According to r²SCAN, MgAg3Au (No. 63) has an interband ε2 (3 eV) of 3.6 and an interband ε2 (5 eV) of 3.9.